Simulation summary

- NdOI (space group P4/nmm): r²SCAN+D3(BJ) largest spin moment on one atom 2.676 μB
- Cu3AgSi2S2Se4 (space group P1): HSE volume 21 Å³/atom